crystal & space group & theory & calculated energy band gap [eV] & experiment \\
\hline
pyrochlore bismuth stannate & - & hybrid DFT (HSE06) & 3.83 & Bi2Sn2O7 (phase not stated): optical gap = 2.75 eV (Tauc plot, hydrothermal powder, UV-vis diffuse reflectance) \\
LiNbO3-type zinc metastannate & - & hybrid DFT (HSE06) & 3.15 & band gap = 3.4 eV \\
NaTaW₂MoO₁₂ & C2/c, No. 15 & hybrid DFT (HSE06) & 4.22 & - \\
silicon diselenide & I4̄2d, No. 122 & hybrid DFT (HSE06) & 3.78 & SiSe2 (phase not stated): band gap = 2.4 eV \\
2H delafossite silver aluminate & - & hybrid DFT (HSE06) & 2.84 & AgAlO2 (β, cristobalite type): band gap = 2.83 eV \\
Ba₂CaCrO₆ & Fm3̄m, No. 225 & r2SCAN+U & 0.73 & - \\
Ca₃IrN & Pnma, No. 62 & DFT (r2SCAN) & 0.00 & - \\
GdLuSiO₅ & P2₁/c, No. 14 & hybrid DFT (HSE06) & 6.37 & - \\